[GGA-PBEsol] NiPd2Te6 in P-31m: average volume per atom = 23.4 Å^3/atom